Computed values

orthorhombic ZrWS2 [Pmm2, orthorhombic] by r2SCAN meta-GGA → DOS within ~0.2 eV of EF 0.511 states/eV per atom, ⟨vF⟩ 4.810 10⁵ m/s
VSn2S6, sheet by DFT (PBEsol) → DOS within ~0.2 eV of EF 0.401 states/eV per atom, near-EF spin polarization 92.71 %, highest spin moment of any atom 0.954 μ_B
orthorhombic CrMnO4 [Cmmm, orthorhombic], pressurized to 5 GPa by DFT-LDA → DOS within ~0.2 eV of EF 0.481 states/eV per atom, near-EF spin polarization -56.10 %, highest spin moment of any atom 2.008 μ_B
dyscrasite (Ag3Sb) [Pmm2, orthorhombic], -1% biaxial strain parallel to (100) by PW91 → DOS within ~0.2 eV of EF 0.288 states/eV per atom, ⟨vF⟩ 8.996 10⁵ m/s